compound; space group; system; method; remark; change in volume per atom [%]
monoclinic ordered Ge0.5Si1.5C3; Cm; silicon-site gallium (site 3 of 3), dopant: Ga, 16.7%; PBE; -; 0.855
tetragonal ordered Ge0.5Si0.5O2; I-4; silicon-site indium, (001)-oriented, in-plane biaxial strain of +2.25%, 1 of 4 sites doped; PBE; doubtful; 4.665
W3MoO12; P4; Nb substituting for W (site 2 of 3), 1 in 6; PBEsol; doubtful; 3.978
Li2AgP; P63/mmc; Cd substituting for Li, 25% Cd; r²SCAN; doubtful; 6.069